Relaxed structures from a DFT study of interstitial O near the interface of SiO2 on Si(110)

They can include metastable forms and reference structures, such as a clean host or a free molecule. Learned potentials proposed many of the starting structures, and made any amorphous part.

A periodic cell (H12O147Si304), relaxed in HSE06:
463
Lattice="10.8886 11.5491 0 -10.8886 11.5491 0 -0.1241 0.8352 31.0585" pbc="T T T"
Si 1.539 4.096 0.544
Si 1.544 15.639 0.537
Si -2.913 6.086 0.65
Si -9.359 11.867 0.626
Si 1.522 11.862 0.638
Si -2.941 13.716 0.646
Si 7.946 13.714 0.644
Si -2.908 17.638 0.638
Si 2.88 6.048 0.696
Si 1.453 7.899 0.693
Si -8.14 9.869 0.721
Si 2.74 9.866 0.738
Si 2.884 17.594 0.682
Si 1.46 19.45 0.677
Si 6.704 8.043 0.842
Si -2.815 9.933 0.817
Si 8.087 9.934 0.799
Si 6.647 11.763 0.842
Si 2.928 13.746 0.782
Si -7.96 13.755 0.783
Si -4.187 8.036 0.868
Si -4.246 11.772 0.852
Si -4.191 15.692 0.861
Si 6.694 15.685 0.864
Si -1.366 2.204 2.445
Si 0.043 4.122 2.442
Si -1.366 13.75 2.447
Si 0.052 15.661 2.429
Si -1.341 17.588 2.433
Si 0.036 0.306 2.493
Si -1.356 6.043 2.461
Si 0.026 11.845 2.508
Si 0.017 19.509 2.549
Si 0.007 7.959 2.566
Si -1.334 9.909 2.626
Si -1.318 21.463 2.601
Si 4.083 6.041 2.715
Si 5.396 7.995 2.745
Si -6.868 9.886 2.702
Si 4.008 9.883 2.72
Si 4.095 17.587 2.697
Si -5.488 7.993 2.783
Si -5.524 11.805 2.779
Si 5.37 11.791 2.771
Si 4.088 13.747 2.792
Si -6.803 13.769 2.794
Si -5.463 15.68 2.789
Si 5.422 15.667 2.793
Si 1.337 15.655 4.447
Si -2.669 17.584 4.43
Si 1.298 4.131 4.481
Si -2.689 6.043 4.465
Si 1.308 7.964 4.546
Si 6.865 7.971 4.539
Si 8.212 9.907 4.529
Si 1.306 11.828 4.517
Si -9.546 11.852 4.483
Si -2.688 13.746 4.456
Si 8.201 13.746 4.455
Si 2.68 17.587 4.549
Si 1.336 19.514 4.515
Si 2.665 6.046 4.575
Si -4.047 7.97 4.607
Si -8.227 9.903 4.579
Si -2.695 9.9 4.561
Si 2.646 9.895 4.604
Si -4.054 11.822 4.587
Si 6.839 11.819 4.579
Si 2.669 13.738 4.609
Si -8.222 13.774 4.611
Si -4.033 15.674 4.603
Si 6.852 15.67 4.608
Si -1.289 17.559 6.343
Si 0.029 0.311 6.42
Si -1.378 2.195 6.421
Si -0.033 4.127 6.43
Si -1.385 6.05 6.434
Si 5.441 7.969 6.404
Si -1.377 13.746 6.421
Si 0.025 15.637 6.388
Si 0.009 19.516 6.445
Si -1.282 21.485 6.408
Si 4.073 6.044 6.472
Si -5.455 7.97 6.493
Si -0.03 7.968 6.479
Si -6.82 9.9 6.472
Si -1.375 9.896 6.495
Si 4.072 9.897 6.486
Si -5.454 11.828 6.482
Si -0.028 11.822 6.461
Si 5.436 11.825 6.476
Si 4.068 13.75 6.495
Si -6.821 13.755 6.496
Si -5.445 15.673 6.487
Si 5.442 15.67 6.492
Si 4.07 17.59 6.458
Si 7.032 7.971 8.1
Si -2.64 17.541 8.235
Si 8.244 9.952 8.282
Si 1.342 4.127 8.357
Si -2.756 6.049 8.36
Si 2.706 6.054 8.4
Si -4.116 7.973 8.422
Si 1.341 7.971 8.398
Si -8.176 9.899 8.4
Si -2.756 9.898 8.401
Si 2.708 9.888 8.421
Si -9.539 11.824 8.377
Si -4.11 11.827 8.405
Si 1.349 11.819 8.381
Si 6.783 11.803 8.393
Si 2.706 13.745 8.408
Si 8.134 13.737 8.352
Si -8.183 13.753 8.408
Si -2.755 13.757 8.352
Si -4.102 15.694 8.4
Si 1.344 15.671 8.353
Si 6.782 15.668 8.412
Si 2.711 17.592 8.38
Si 1.356 19.519 8.379
O 6.361 7.95 9.568
Si -1.39 2.189 10.272
Si -0.035 4.123 10.278
Si -1.392 6.051 10.279
Si -5.473 7.973 10.347
Si -0.026 7.972 10.322
Si -6.832 9.898 10.337
Si -1.386 9.896 10.312
Si -5.476 11.826 10.321
Si -0.029 11.822 10.302
Si 5.415 11.797 10.326
Si 4.061 13.733 10.325
Si -6.827 13.761 10.325
Si -1.389 13.751 10.271
Si -5.473 15.696 10.33
Si -0.043 15.688 10.271
Si 5.414 15.666 10.326
Si -1.407 17.619 10.251
Si 4.059 17.595 10.31
Si -0.019 19.52 10.299
Si -1.402 21.425 10.286
Si -0.038 23.354 10.295
Si 3.97 6.013 10.388
Si 3.973 9.93 10.413
Si 5.208 7.97 10.699
Si 1.286 4.105 12.232
Si -2.754 6.051 12.201
Si -2.742 9.896 12.234
Si 8.12 9.876 12.225
Si -9.568 11.81 12.225
Si -4.109 11.813 12.23
Si 6.775 11.803 12.238
Si -8.219 13.745 12.226
Si -2.76 13.748 12.192
Si 2.669 13.743 12.226
Si 8.128 13.736 12.193
Si -4.114 15.68 12.242
Si 1.322 15.68 12.195
Si 6.779 15.67 12.236
Si -2.781 17.621 12.191
Si 2.689 17.6 12.22
Si 1.326 19.523 12.244
Si 2.628 6.026 12.291
Si -4.11 7.982 12.272
Si 1.303 7.974 12.276
Si -8.199 9.896 12.261
Si 2.632 9.919 12.33
Si 1.288 11.834 12.26
Si 6.728 7.981 12.466
Si -1.394 2.174 14.1
Si -0.066 4.106 14.144
Si -1.41 6.053 14.123
Si -5.483 11.82 14.141
Si -6.834 13.729 14.119
Si 4.054 13.729 14.12
Si -1.393 13.753 14.098
Si -0.04 15.676 14.115
Si 5.396 15.658 14.143
Si -1.406 17.611 14.097
Si 4.071 17.615 14.125
Si 4.053 6.06 14.169
Si -5.484 7.991 14.202
Si -0.051 7.973 14.204
Si -6.862 9.9 14.212
Si -1.412 9.892 14.174
Si -0.061 11.828 14.18
Si 5.4 11.816 14.151
Si -5.498 15.661 14.151
Si -0.034 19.522 14.176
Si -1.407 21.433 14.15
Si -0.036 23.357 14.153
Si 4.008 9.907 14.259
Si 5.372 7.991 14.353
Si 1.446 15.655 15.945
Si 1.433 4.092 15.961
Si -2.838 6.047 15.982
Si 8.065 9.901 16.045
Si -4.12 11.853 16.05
Si 8.187 13.738 16.027
Si -2.701 13.754 16.024
Si 6.77 15.635 16.045
Si -2.828 17.599 15.973
Si 2.702 17.614 16.02
Si 2.68 6.054 16.053
Si -2.834 9.903 16.05
Si -9.578 11.842 16.092
Si 6.764 11.844 16.059
Si 1.3 11.854 16.108
Si -8.134 13.708 16.058
Si 2.754 13.713 16.058
Si -4.122 15.644 16.051
Si 1.283 19.512 16.145
Si -4.203 7.983 16.189
Si 1.273 7.963 16.165
Si -8.235 9.893 16.16
Si 2.633 9.903 16.196
Si 6.703 7.982 16.275
Si -1.409 5.932 17.799
Si 0.163 15.739 17.848
Si -1.398 17.481 17.788
Si -1.272 2.325 17.922
Si 0.152 4.187 17.86
Si -1.269 13.88 17.919
Si -1.482 21.514 17.945
Si 4.008 5.973 17.979
Si -0.239 7.958 18.007
Si -1.492 9.963 17.951
Si -5.449 11.791 17.989
Si -0.069 11.823 18.038
Si 5.436 11.783 18.002
Si -6.781 13.726 17.998
Si 4.107 13.722 17.997
Si 5.442 15.647 17.996
Si -5.449 15.655 18.005
Si 4.019 17.523 17.958
Si -0.228 19.508 17.993
Si -0.059 23.37 18.028
Si -6.918 9.972 18.146
Si -5.627 7.934 18.155
Si 5.262 7.929 18.195
Si 3.963 9.97 18.173
O -2.324 5.502 19.107
O -2.309 14.313 19.124
O 8.573 14.299 19.128
O -2.321 17.061 19.094
H -7.686 13.731 19.183
H 3.202 13.735 19.183
O 0.976 4.337 19.295
O 3.086 5.914 19.336
O -2.372 10.099 19.343
O 8.521 10.098 19.334
O -4.485 11.696 19.32
O 6.405 11.691 19.329
O 0.986 15.883 19.284
O 3.09 17.463 19.31
O -10.04 11.615 19.385
O 0.836 11.609 19.397
O -4.53 15.674 19.381
O 6.353 15.666 19.376
O -7.776 10.295 19.528
O 6.046 7.646 19.629
O -4.825 7.674 19.588
O 3.108 10.297 19.555
Si -2.952 4.129 19.696
Si -2.946 15.691 19.692
Si 1.88 5.321 20.217
Si -3.476 10.847 20.246
Si 7.42 10.84 20.247
Si 1.891 16.87 20.201
Si 0.261 7.92 20.291
Si -9.138 10.666 20.339
Si 0.273 19.47 20.277
Si 1.739 10.665 20.355
O 1.036 9.267 20.743
O 1.047 20.818 20.728
O 1.02 6.565 20.779
O 1.032 18.115 20.765
H -1.058 7.94 20.945
H -1.044 19.488 20.938
Si -4.791 8.183 21.116
Si 6.09 8.182 21.143
O -4.236 9.7 21.093
O 6.665 9.69 21.095
O -2.611 4.126 21.249
O -2.598 15.69 21.244
O -2.822 11.891 21.289
O 8.075 11.882 21.292
O 2.46 4.503 21.47
O 2.475 16.056 21.454
O -8.957 11.46 21.723
O 1.916 11.46 21.738
O -6.267 8.222 21.791
O 4.612 8.244 21.809
O -3.916 7.207 22.087
O -3.934 18.752 22.116
O -5.965 15.513 22.347
O 4.928 15.509 22.344
O -7.823 13.644 22.367
O 3.063 13.644 22.359
Si -7.558 15.228 22.522
Si 3.334 15.228 22.514
Si -2.179 4.595 22.71
Si -2.175 16.155 22.708
O -1.717 6.153 22.788
Si -3.202 12.38 22.782
Si 7.689 12.374 22.782
O -4.292 13.561 22.781
O 6.601 13.558 22.776
O -1.716 17.713 22.79
Si -8.832 12.519 22.934
Si 2.054 12.526 22.94
O -0.948 3.708 23.232
O -0.948 15.268 23.236
Si -2.796 7.265 23.274
Si -2.799 18.816 23.287
O 0.684 1.679 23.415
Si -6.443 8.339 23.396
Si 4.434 8.35 23.413
O -2.476 8.857 23.438
O 0.684 13.241 23.419
Si -4.822 14.963 23.365
Si 6.067 14.956 23.366
O -2.485 20.409 23.449
O -3.544 4.379 23.573
O -3.879 11.158 23.559
O 7.001 11.159 23.558
O -1.873 12.824 23.556
O 9.015 12.815 23.563
O -3.544 15.936 23.564
O -7.678 9.286 23.767
O 3.197 9.293 23.785
Si -0.697 2.283 23.96
O 4.101 6.875 24.007
O -5.065 8.916 24.034
Si -0.699 13.841 23.96
O 2.928 15.593 24.047
O 4.112 18.418 24.003
O 2.928 4.045 24.056
O 5.813 8.924 24.051
Si -3.659 9.709 24.187
Si 7.221 9.713 24.195
O -8.228 11.771 24.24
O 2.661 11.784 24.247
O 0.792 21.597 24.632
H 0.368 9.212 24.68
O 0.783 10.073 24.651
H 0.383 20.733 24.659
O -3.047 6.843 24.839
Si -8.502 10.261 24.759
Si 2.379 10.277 24.774
O -5.548 14.825 24.815
O 5.334 14.813 24.811
O -3.049 18.389 24.847
Si -6.991 15.347 25.338
Si 3.891 15.34 25.332
Si 3.603 6.697 25.54
Si 3.61 18.242 25.534
O -0.775 2.535 25.566
O -0.777 14.084 25.567
O 2.008 18.498 25.642
O 2.002 6.95 25.652
O -3.28 9.928 25.74
O 7.6 9.939 25.746
O -0.593 7.152 25.933
O -0.59 18.696 25.933
O -1.814 4.881 26.132
O 4.006 5.232 26.088
Si -2.073 6.474 26.082
O -1.814 16.429 26.137
O 4.005 16.774 26.082
Si -2.071 18.022 26.086
O -8.001 10.023 26.286
O 2.883 10.039 26.299
H -4.198 12.258 26.276
H 6.666 12.264 26.279
O -7.613 14.23 26.306
O 3.261 14.226 26.298
O -6.519 7.835 26.373
O 4.362 7.845 26.37
Si -1.415 3.439 26.744
Si 0.811 7.031 26.736
Si -1.415 14.986 26.746
Si 0.818 18.577 26.729
Si -4.097 10.887 26.773
Si 6.781 10.895 26.78
O -5.556 10.264 26.962
O 5.328 10.262 26.986
Si -6.798 9.271 27.063
Si 4.081 9.275 27.071
O -2.75 7.034 27.434
O -2.739 14.347 27.432
O 8.146 14.352 27.429
O -2.753 18.585 27.432
O -9.484 12.845 27.593
O 1.398 12.84 27.603
O 0.89 5.761 27.7
O 1.019 8.302 27.695
Si -8.216 13.827 27.734
Si 2.669 13.821 27.731
O 0.9 17.305 27.69
O 1.028 19.847 27.688
O -0.389 3.584 27.989
O -0.386 15.132 27.988
O -3.377 10.868 28.218
O 7.514 10.884 28.216
O -0.996 12.017 28.374
O 9.9 12.022 28.36
O 2.194 3.626 28.497
O -1.182 9.42 28.532
O 2.198 15.17 28.496
O -1.177 20.974 28.51
Si 0.812 4.454 28.615
O -7.007 8.896 28.627
O 3.863 8.883 28.629
O -7.119 13.044 28.63
O 3.773 13.038 28.619
Si 0.818 16.001 28.61
O -3.497 4.955 28.727
O -3.491 16.5 28.723
Si -3.463 6.551 28.793
Si -10.314 12.112 28.763
Si 0.567 12.109 28.775
Si -3.415 14.906 28.794
Si 7.471 14.909 28.792
Si -3.47 18.097 28.786
O -4.97 7.137 28.873
Si 0.379 9.173 28.875
O 1.136 10.602 28.945
Si -1.939 10.803 28.896
Si 8.958 10.807 28.882
O -4.935 14.392 28.881
O 5.951 14.394 28.878
O -4.985 18.667 28.862
Si 0.383 20.725 28.861
O 1.141 22.153 28.932
Si -6.117 7.991 29.636
Si 4.771 7.987 29.63
Si -6.066 13.613 29.711
Si 4.823 13.607 29.704
O -2.588 6.983 30.1
O -2.566 14.474 30.116
O 8.32 14.473 30.113
O -2.594 18.539 30.086
O 0.58 4.845 30.166
O -10.18 12.867 30.189
O 0.699 12.863 30.202
O 0.586 16.395 30.16
O 0.504 8.501 30.335
O 0.505 20.055 30.322
O 3.77 18.546 30.431
O 3.781 7.008 30.458
O -2.049 10.889 30.498
O 8.856 10.887 30.484
O 5.552 8.995 30.616
H -7.322 10.708 30.639
O 5.541 12.445 30.564
O -5.353 12.451 30.575
O -5.363 8.983 30.659
H 3.567 10.698 30.662
O -6.872 14.59 30.714
O 4.014 14.576 30.712
H -5.278 16.578 30.792
H 5.605 16.575 30.797
